First-principles data

| Crystal | Symmetry | Case | Functional | Remark | Result |
|---|---|---|---|---|---|
| CsCuC2 | P42/mmc | neutral missing carbon atom, 32-atom host supercell | DFT (PBEsol) | - | total magnetic moment per cell 2 Bohr magnetons |
| NiTeO4 | P-1 | neutral missing oxygen atom (next to 2 Ni and 1 Te), 36-atom host supercell, chemical potentials taken from the elemental phases | hybrid DFT (HSE06) | doubtful: it includes the strain energy of another functional's geometry | E_form 1.4 eV |
| AuAsTe | C2/m | - | DFT (PBEsol) | - | unit cell dimension a 12.18 Å; lattice constant b 5.901 Å; unit-cell parameter c 4.087 Å; theoretical density 9.320 g/cm^3; average nearest-neighbor distance 2.570 Å; conventional unit cell angle β 104.2 deg |
| InMnF3 | Ama2 | (100) slab, 8.1 Å thick | DFT (r2SCAN) | not the ground state | γ_surf 0.3 J/m2 |